DFT results

DFT (LDA) gives a (001) surface slab of Ag (≈12 Å thick, Ag → Pt substitution at the outermost Ag sites) a density of states within about 0.2 eV of the Fermi energy of 0.656 states/eV per atom.
DFT-PBEsol gives Ag3Pd [Pm-3m] a density of states within about 0.4 eV of the Fermi energy of 0.272 states/eV per atom, a direction-averaged ωp of 7.310 eV, a ρ0λ averaged over transport directions of 9.641 10⁻¹⁶ Ω m² and an alloy formation energy referenced to the Fm-3m phases of silver and palladium of -47.25 meV/atom.
DFT-r2SCAN gives In2Ga2AlP5 [Cm] a calculated width of the largest electronic gap close to EF of 1.837 eV and a calculated E_gap (HOMO-LUMO) of 1.837 eV.
DFT-PBEsol gives the (11-20) surface of wurtzite CdSe [P6_3mc] (slab thickness = 6.5 Å) a γ_surf of 0.33 J/m^2.
DFT-PBE gives a neutral Ta interstitial in TaRuSb [F-43m] (24-atom cell, from the pure elements) a ΔEf of 2.80 eV.
PET-OMAD-S+D3(BJ) (machine-learned potential) gives ScAlB10N12 [Imm2] a formation energy per atom of -1.11 eV/atom.
DFT-r2SCAN gives the (010) surface of SnSi2Ge3 [Imm2] (H-capped slab of thickness 6.1 Å) an excess energy per unit surface area vs. the bulk and free H2 molecules of 0.234 J/m^2.
HSE06@PBE predicts that a 2D slab of Sb2S3 [C2/m] (thickness of 2 layers) has a CBM depth below vacuum of 4.58 eV.
WC predicts that Al_Si (8-fold site) in ordered RuGe0.2Si0.8 [R-3m] (doped with 25% aluminum) has a density of states within about 0.4 eV of the Fermi energy of 0.208 states/eV per atom.
RPBE predicts that the (110) surface of ZrCrRu2 [P4/mmm] (slab thickness = 8.9 Å) has a net magnetic moment μ of 0.52 μB per atom.
DFT-HSE06 predicts that the (110) surface of gamma-CuBr [F-43m] (slab thickness = 10.1 Å) has a CBM depth below vacuum of 3.64 eV.
DFT-r2SCAN gives In5Ga3P3Sb5 [Pm] an average nearest-neighbor distance around Ga (CN = 4) of 2.590 angstrom.
SCAN gives Ca substituting for Sr in SrPtSi [P213] (25% Ca) a density of states within about 0.4 eV of the Fermi energy of 0.241 states/eV per atom.
DFT-PBEsol gives the (001) surface of CoAl [C2/m] (slab thickness = 3.9 Å) a γ_surf of 2.17 J/m^2.
MACE-MPA-0 (machine-learned potential) gives Li4GeSiS6 [Cm] a lowest optical phonon frequency at Γ (imaginary shown as negative) of 78.98 1/cm.
DFT-PBEsol gives Ta2NbGe6 [C222] (remark: doubtful: it includes the strain energy of another functional's geometry) a formation energy per atom of -0.36 eV/atom.
DFT-r2SCAN predicts that Hf3VN4 [Cmmm] has a net magnetic moment μ of 0.22 μB per atom.
DFT-PBE predicts that the (100) surface of CoNiSi4 [C2/m] (12.3 Å film) has a density of states within about 0.2 eV of the Fermi energy of 0.259 states/eV per atom.
r2SCAN+D3(BJ) predicts that a 2D slab of ordered In0.5Ga0.5Se [Cm] (number of layers: 1) (remark: doubtful) has a CBM depth below vacuum of 3.52 eV.
DFT-PBE gives ScIn2Ga3N6 [Cm] an average nearest-neighbor distance around Ga (CN = 4) of 2.003 angstrom.
MACE-MPA-0 (machine-learned potential) gives TiNbB2 [Amm2] a cell volume per atom of 11.1 Å3/atom.
DFT-PBE predicts that the (11-20) surface of YScInN3 [P3m1] (slab thickness = 5.0 Å) has a CBM depth below vacuum of 3.19 eV.
PBE+D3(BJ) gives a sheet of β-PbO [Pbcm] (2 layers) an ionization potential (IP) of 4.70 eV.
PBE+D4 predicts that the (0001) surface of α-Ga2O3 (slab thickness = 9.0 Å) (remark: doubtful: it includes the strain energy of another functional's geometry) has a γ_surf of 1.44 J/m^2.